Within rev-vdW-DF2, substitutional P at a site 5.2 Å below the Rh(110) surface (remark: this method missed its lab check on pure metals) is found to have an E_form(P_Rh) with respect to PH3(g) − 3/2 H2(g) and solid Rh of -0.58 eV. GeH4 on NH-covered TiN(111) (θ = 1 ML NH, next-layer N sites) (molecular adsorption, coverage 1.08 nm⁻²) was studied in rev-vdW-DF2 (remark: not checked against measurements; an idealized termination), where its E_ads (negative for stable adsorption) equals -0.20 eV. Within r2SCAN on HSE06 geometries, a nearest-neighbor V_Si–S_Si pair in c-silicon (charge -1, spin 1/2, about Cs symmetry, nucleus: Si with 4 Si at 2.36 to 2.37 Å, 4.06 Å from the atom with the most spin, mean of 2 alike) (remark: sensitive to the k-mesh; rough, as it's sensitive to the k-mesh; the isotropic part lacks core polarization) is found to have an A_iso(²⁹Si) of -16.1 MHz and an axial component b of the ²⁹Si hyperfine tensor (A∥ = a + 2b) of -2.20 MHz. Within r²SCAN, Ge-doped monoclinic Hf0.5Zr0.5O2 (P21/c) with 6.25% of cation sites substituted (epitaxially strained to the (111) plane of the polar phase at -1% biaxial strain, in its own lowest-energy orientation, single Hf15Zr15Ge2O64 SQS) (remark: not checked against measurements; the monoclinic phase is strongly distorted) is found to have a relative energy (polar Pca2_1 film = 0) of -16.7 meV per formula unit. Within B2GP-PLYP-D3(BJ)//ωB97X-D3(BJ), the gas-phase dissociative electron attachment e⁻ + Si(NH2)(OMe)2 → Si(NH2)(OMe) + OCH3⁻ (remark: not checked against measurements) is found to have a reaction threshold energy from thermochemistry at 0 K of 1.32 eV. an isolated pair of neutral K and Pt atoms (lowest electronic state found, relative to the separate atoms) was studied in scalar-relativistic MP2 (remark: not checked against measurements), where its interaction energy at a separation of 0.9 Å equals 232.6 eV. Within HSE, a nearest-neighbor H_i–Si_Al pair in sapphire (aluminum oxide) (charge -1, spin 1/2, about C3 symmetry, nucleus: O with 1 Si at 1.80 Å and 3 Al at 1.87 to 1.96 Å, 1.8 Å from the atom with the most spin, mean of 3 alike) is found to have a p-orbital spin population in the atom's PAW sphere of 0.047 electrons. Within r²SCAN, Nb on Hf's site next to a vacancy of O in monoclinic HfO2 in P21/c (on the O site with 3 Hf neighbours at a mean 2.08 Å, net spin 1 μB at charge +2 and 0 μB at charge +1) (remark: the host also self-traps holes; such energies were too low in their lab check) is found to have a vertical emission energy for radiative hole capture at charge state +1 of 1.84 eV and a Franck-Condon photoionization energy for hole release from charge +2 of 3.68 eV. the reaction CH2OH* → CHOH* + H* on Ru(10-11) was studied in rev-vdW-DF2, where its d_TS(C-H), breaking bond equals 1.55 angstrom, its TS imaginary mode frequency with a frozen slab (absolute value) equals 888 cm^-1, its Q_ads^TS (Bader, net) equals -0.37 e and its ΔE_ZPE‡ for the forward reaction equals -0.12 eV. The reaction Mg* + 2 Cl* + CO(g) → Mg vacancy + MgCl2(CO)(g) at a top Mg atom (originally bonded to 5 Cl) on (10-14) surface of MgCl2 (1.56 nm² surface cell) was studied in rev-vdW-DF2//r2SCAN+rVV10 (remark: not checked against measurements), where its overall reaction energy per removed atom equals 2.65 eV. germanium (space group Fd-3m) substitutionally doped with bismuth to 6.8×10²⁰ atoms/cm³ (1.56 atomic percent) (regularly spaced neutral dopants, constrained to the pristine r2SCAN cell, no SO coupling, CBM assigned to the L point) was studied in LAK on r2SCAN geometries (remark: not checked against measurements; the sampled k-points may miss some valleys), where its Fermi energy measured from the bottom of the conduction band equals 0.360 eV. Within r²SCAN, the Mo_Zn defect in wurtzite zinc(II) oxide (net charge +4 e) (remark: such values missed their lab check) is found to have an initial-state O 1s ΔBE referenced to the defect-free host (1 atom, distance to defect center 1.8 Å, algebraic minimum over 2 nonequivalent sites at that distance) of 3.27 eV, an oxygen 1s initial-state chemical shift in binding energy, referenced to the perfect lattice and averaged over the 3 atoms in the higher-valued of 2 distinct sets lying 1.8 Å from the centre of the defect of 3.36 eV and an initial-state O 1s core-level binding energy shift relative to the pristine crystal for an atom 2.3 Å from the defect center of 2.04 eV. Within rev-vdW-DF2, CH3F* → CH3* + F* on Ir(111) (remark: this method missed its lab check; only an estimate, as no saddle converged) is found to have an intrinsic activation energy of the surface step, from the adsorbed reactant of 0.99 eV and a TS energy vs. gas-phase reactant of 0.76 eV. the gas-phase dissociative ionization e⁻ + BCl(OMe) → B(OMe)⁺ + Cl + 2 e⁻ was studied in ωB97M-V//ωB97X-D3(BJ) (remark: not checked against measurements), where its reaction threshold energy from thermochemistry at 0 K equals 12.08 eV. Ir_2 cluster on monolayer MoTe2 (most stable configuration found, no reaction with the surface) was studied in r2SCAN+rVV10 (remark: this method missed its lab check; rests on an intact structure that is metastable against reacting with the surface), where its average adatom–adatom binding energy per atom of the cluster, isolated-adatom reference (positive = attractive) equals 0.20 eV, its adatom detachment energy (one atom, final state an isolated adatom) equals 0.39 eV, its energy per metal atom referenced to the bulk phase of the metal equals 3.95 eV and its E_b = (E_slab + n E_atom − E_cluster/slab)/n equals 3.63 eV. monoclinic P21/c HfO2 with 12.5% cation-site La doping and 3.12% of O sites vacant for charge compensation (stress-free, Hf28La4O62 SQS supercell, one configuration) was studied in HSE06 on r2SCAN+rVV10 geometries (remark: not checked against measurements), where its HOMO energy relative to the polar Pca2_1 phase, anion-aligned equals -0.10 eV and its E_CBM − E_CBM(polar Pca21 phase), aligned at the anions equals -0.46 eV. Within ωB97M-V//ωB97X-D3(BJ), electron-impact cracking of BOCl gas to BO⁺ + Cl + 2e⁻ (remark: not checked against measurements) is found to have a reaction threshold energy from thermochemistry at 0 K of 18.23 eV. Within rev-vdW-DF2//r2SCAN+rVV10, the reaction I(g) → I(surface) on I/Al(111) with 4.8 I atoms nm⁻² adsorbed on the originally clean surface (0.83 nm² surface cell) (remark: r2SCAN+rVV10 missed its lab check) is found to have a coverage-averaged reaction energy, 0 → this coverage of -2.51 eV. Within ωB97M-V//ωB97X-D3(BJ), dissociative electron attachment to gas-phase WF3Cl yielding F⁻ and WF2Cl (remark: not checked against measurements; a ground state's spin is unsure) is found to have a reaction threshold energy from thermochemistry at 0 K of 1.85 eV. Within HSE, incorporated water (one molecule, as H2O or two hydroxyls) in amorphous In-Ga-Zn-O with [In]:[Ga]:[Zn] = 10:1:1 (at a site beside a void where it rests at charge 0 as two hydroxyls, with O bonded to In at 2.15 Å, In at 2.17 Å, and O bonded to In at 2.22 Å, In at 2.23 Å, In at 2.25 Å) (remark: a learned potential made the glass; not checked against measurements, and a related check on crystals missed; one site in one model) is found to have an energy change on splitting the molecule into two hydroxyl groups of -1.26 eV. gaseous NMe2 (name: dimethylaminyl radical) was studied in CCSD(T)//ωB97X-D3(BJ) (remark: a ground state's spin is unsure; the ion is taken intact, though it has a lower isomer), where its IP_ad equals 8.94 eV. Within r²SCAN, an O atom (bonded to 2 Ga and 1 Zn; 3.85 Å from the defect) at an O vacancy holding two H (charge 0; as two H on metals; the missing O was bonded to 1 In and 2 Ga; nearest metals Ga at 1.8 Å, In at 2.1 Å, Ga at 2.5 Å, Zn at 3.3 Å and Ga at 3.4 Å) in In-Ga-Zn oxide (amorphous, 2:3:1 metal atomic ratio) (remark: such values missed their lab check; a learned potential made the glass) is found to have a C_Q(¹⁷O) of 5.29 MHz and an EFG tensor asymmetry of 0.60. H2S adsorbed on bare tetragonal W2N(001), of the β-Mo2N type (coverage 0.68 per nm², intact) was studied in r2SCAN+rVV10 (remark: the clean slab may have lower forms; the surface is metastable, as it has a lower form; at best metastable, as a reacted form is lower in r2SCAN+rVV10; a bond of the surface opens), where its energy cost of deforming the surface to its adsorbed geometry equals 0.08 eV, its energy cost of distorting the adsorbate from its free geometry to its adsorbed geometry equals 0.01 eV, its interaction energy of the deformed adsorbate and surface equals -1.26 eV, its nonlocal vdW term of the adsorption energy equals -0.24 eV, its zero-point vibrational energy difference upon adsorption equals 0.08 eV and its highest harmonic vibrational frequency of the adsorbate equals 2596 cm^-1. Within r2SCAN+rVV10, a top Ga atom (originally bonded to 5 F) carrying 1 acac (the surface has 1 F fewer) on fivefold site of GaF3(01-12) (2.01 nm² surface cell) is found to have a Bader charge on Ga of 2.22 e, an overall QTAIM (Bader) charge of the ligands of -0.57 e, an outward shift of the Ga atom of 0.18 angstrom, a shortest bond distance from the Ga atom to the surface of 1.88 angstrom and a number of remaining Ga–surface bonds of 5.